{"formula": "Re", "sg": "Fm-3m", "xc": "PET-MAD-S 1.6 (machine-learned potential)", "energy relative to hcp [meV atom⁻¹]": 65.58}